Computed values

Calculations on Cd2OSe in P3m1 (under 1 GPa) with DFT (PBEsol) (remark: without LO-TO splitting) yield a highest optical phonon frequency at Γ of 411 cm⁻¹. With PET-MAD-S 1.6 (machine-learned potential), we obtain for MgZr2Ge in P4/mmm (remark: without LO-TO splitting) a highest optical phonon frequency at Γ of 318 cm⁻¹. Calculations on Al5P2As3 in I-4m2 with DFT (PBEsol) (remark: without LO-TO splitting) yield a highest optical phonon frequency at Γ of 440 cm⁻¹. With HSE06 hybrid DFT, we obtain for Cd5SSe3Te in R3m (under 8 GPa) (remark: without LO-TO splitting) a highest optical phonon frequency at Γ of 320 cm⁻¹. With MACE-MPA-0 (machine-learned potential), we obtain for IrIn2 in C2/m ((001) biaxial strain, ε = +3%) (remark: without LO-TO splitting) a highest optical phonon frequency at Γ of 154 cm⁻¹. With PBEsol+D3(BJ), we obtain for Ba3S2Te in P-3m1 (remark: without LO-TO splitting) a highest optical phonon frequency at Γ of 227 cm⁻¹. With DFT (PBEsol), we obtain for kesterite CdAg2SnS4 (remark: without LO-TO splitting) a highest optical phonon frequency at Γ of 324 cm⁻¹. Calculations on Sn2CuO2Cl2 in C2/m with rVV10 (remark: without LO-TO splitting) yield a highest optical phonon frequency at Γ of 487 cm⁻¹. Calculations on BaAu2Si2 in I4/mmm with DFT (PBEsol) (remark: without LO-TO splitting) yield a highest optical phonon frequency at Γ of 313 cm⁻¹. With PET-OMat-S (machine-learned potential), we obtain for CaYNi2 in P4/mmm (remark: without LO-TO splitting) a highest optical phonon frequency at Γ of 212 cm⁻¹. With r2SCAN meta-GGA, we obtain for TaRh in P4/mmm (remark: without LO-TO splitting) a highest optical phonon frequency at Γ of 199 cm⁻¹. Calculations on AgPbSeI in R3m with PET-MAD-S 1.6 (machine-learned potential) (remark: without LO-TO splitting) yield a highest optical phonon frequency at Γ of 127 cm⁻¹. With DFT (PBEsol), we obtain for CdGaAsSe in R3m (remark: without LO-TO splitting) a highest optical phonon frequency at Γ of 244 cm⁻¹. With r2SCAN meta-GGA, we obtain for Sr2ZnCd3Sn2Si2 in C2 (remark: without LO-TO splitting) a highest optical phonon frequency at Γ of 311 cm⁻¹. With r2SCAN meta-GGA, we obtain for AgCuHgGeSe4 in I-4 ((100) biaxial strain, ε = -0.5%) (remark: without LO-TO splitting) a highest optical phonon frequency at Γ of 260 cm⁻¹. With DFT (PBEsol), we obtain for SrGa2SiN4 in I-42m (remark: without LO-TO splitting) a highest optical phonon frequency at Γ of 824 cm⁻¹.